## Hg4Te3Se [P-43m]
DFT-PBE results
remark: doubtful: it includes the strain energy of another functional's geometry
energy of mixing from HgTe and HgSe in the F-43m structure: 8.300 meV/atom

## ordered HgTe0.5Se0.5 [No. 115]
revPBE+D3(BJ) results
energy of mixing from HgTe and HgSe in the F-43m structure: 9.388 meV/atom